r2SCAN on HSE06 geometries run on zinc-blende GaAs (space group F-43m), vacancy of Ga, charge 0, spin 3/2, about C3v symmetry, nucleus: As with 4 Ga at 2.45 to 2.47 Å, 6.9 Å from the atom with the most spin, mean of 6 alike finished: quadrupole coupling constant e²qQ/h of ⁷⁵As = 13.3 MHz, spin-up minus spin-down electron count in the atom's Voronoi cell = 0.046 electrons